Calculated properties

crystal  space group  theory  result
Tc2RaO8  C2/m  HSE06 hybrid DFT  theoretical electronic band gap 4.7 eV
MgPd6Au2  P42/mnm  r2SCAN meta-GGA  DOS(EF) 0.74 per eV per atom
SnRuNiSc  F-43m  r2SCAN meta-GGA  single-crystal elastic constant C11 227 GPa; single-crystal elastic constant C12 121 GPa; single-crystal elastic constant C44 85.8 GPa
Sc3Al  Pm-3m  r2SCAN meta-GGA  unscreened free-carrier plasma energy ħω_p 2.93 eV; lowest-energy plasmon 13.39 eV; −ε1/ε2 at 633 nm 0.43; solar absorptance of an opaque sample 42 %; luminous transmittance of a 10 nm thick film 34 %; mean imaginary part of the interband dielectric function from 800 to 2500 nm 36